Q: What does r²SCAN+rVV10 with HSE06 band edges give for Zr on Dy's site in Cs3Tb2DyS6 in C2/m (remark: further charges may be stable)?
A: The number of unpaired non-4f electrons (q = +1) is 0.00 and the number of unpaired non-4f electrons (q = 0) is 1.

Task: estimate the r2SCAN meta-GGA result for the (01-15) facet of B2 S4 Sr1 in R-3 (terminated by half a plane of S over 2 S and B, from the bulk band edges).
Answer: E_vac − E_VBM 6.73 eV

Task: estimate the r²SCAN with HSE06 band edges result for H in an interstitial position in In1 Ir1 Mg1 Zr1 in F-43m (optimal growth conditions for forming the defect).
Answer: formation energy (charge +1, Fermi level at VBM) 0.61 eV and formation energy (charge 0, Fermi level at VBM) 1.70 eV

Task: estimate the r²SCAN with HSE06 band edges result for Zn-site Cr in ordered ZnSiAs0.5P1.5 in C2 (optimal growth conditions for forming the defect).
Answer: formation energy (charge +2, Fermi level at VBM) 0.57 eV, formation energy (charge +1, Fermi level at VBM) 0.50 eV, formation energy (charge 0, Fermi level at VBM) 1.04 eV and formation energy (charge -1, Fermi level at VBM) 2.43 eV

Q: What does r²SCAN with HSE06 band edges give for a missing Ba atom in B2 Ba2 Mg1 O6 in R-3m (optimal growth conditions for forming the defect) (remark: further charges may be stable)?
A: The formation energy (charge -1, Fermi level at VBM) is 3.63 eV and the formation energy (charge -2, Fermi level at VBM) is 5.11 eV.

Q: What does HSE06 hybrid DFT give for the (011) surface of SrSeO3 in Pnma (ending in O over Sr, from the bulk band edges)?
A: The E_vac − E_CBM is 1.52 eV.

Q: What does r2SCAN meta-GGA give for a random alloy of Ta1.25Nb3.75Si3 in I4/mcm?
A: The alloy mixing energy E_mix is -1.2 meV atom⁻¹, the interaction parameter Ω is -0.010 eV per shared site, the calculated density is 8.54 g/cm^3 and the relative volume deviation from Vegard's law is 0.0 %.

Task: estimate the r2SCAN meta-GGA result for a statistically disordered mixed crystal of NbxCr1−xB2 (x = 0.5) in P6/mmm.
Answer: mean Nb–B NN distance 2.41 angstrom and mean Cr–B NN distance 2.38 angstrom

Q: What does HSE06 hybrid DFT give for In on Sn's site next to K on Sn's site in alpha-SnO in P4/nmm?
A: The (-2/0) CTL above the VBM is 0.14 eV and the (-2/0) CTL below the CBM is 0.48 eV.

Q: What does r²SCAN+rVV10 give for a random alloy of B0.933Mn0.067N in P63/mmc (remark: The cell didn't keep the structure that is given, since its atoms moved up to 1.2 Å from their sites and it was strained by 9%, so its values are those of a distorted form)?
A: The alloy mixing energy E_mix is 102.2 meV atom⁻¹, the interaction parameter Ω is 3.284 eV per shared site, the total spin moment per atom is 0.00 μB/atom, the calculated density is 2.47 g/cm^3 and the relative volume deviation from Vegard's law is 4.3 %.

Q: What does r2SCAN meta-GGA give for a single ruthenium impurity atom in rock-salt hafnium(III) nitride (remark: it replaces Hf)?
A: The solution enthalpy at the solid solubility limit is 4.08 eV and the volume change is -2.4 Å³ per solute atom.

Q: What does r²SCAN+rVV10 give for boron monosulfide in R-3m?
A: The theoretical monolayer band gap is 3.25 eV and the theoretical E_g,dir (monolayer) is 3.82 eV.

Task: estimate the HSE06 hybrid DFT result for O-site F in Ag1 Ir1 O8 S2 in C2/m (Wyck. 4i, x/a = 0.29, y/b = 0, z/c = 0.89).
Answer: (-1/+1) CTL above the VBM 1.66 eV and (-1/+1) CTL below the CBM 1.96 eV

Q: What does r²SCAN with HSE06 band edges give for an O self-interstitial in orthorhombic calcium metagermanate perovskite (remark: further charges may be stable)?
A: The zero-phonon line for electron capture in charge state +1 is 2.88 eV, the E_rel (e⁻ capture at q = +1) is 1.04 eV, the luminescence peak if a centre of charge +1 captures an electron radiatively is 1.85 eV and the emission linewidth at 300 K for electron capture by the +1 charge state is 0.66 eV.

Task: estimate the r²SCAN with HSE06 band edges result for O-site C in silver cobaltite in P6_3/mmc (4f (1/3, 2/3, z) with z = 0.16) (remark: further charges may be stable).
Answer: PL band width W(300 K) for hole capture by the -1 state 0.26 eV

Task: estimate the r²SCAN with HSE06 band edges result for S-site N in In1 S2 Sc1 in R-3m (optimal growth conditions for forming the defect).
Answer: formation energy (charge 0, Fermi level at VBM) 0.99 eV and formation energy (charge -1, Fermi level at VBM) 0.99 eV